[DFT (r2SCAN)] LaTa2Ge2 (space group I4/mmm, No. 139): average volume per atom = 21 Å³ per atom
[DFT (r2SCAN)] InBiTa2O8 (space group I-4, No. 82): average volume per atom = 12 Å³ per atom
[DFT-LDA] Fe2WMoS8 (space group Imm2, No. 44): average volume per atom = 16 Å³ per atom
[DFT (PBEsol)] Ga4AlP5 (space group I-4m2, No. 119), under an applied pressure of 3 GPa: average volume per atom = 20 Å³ per atom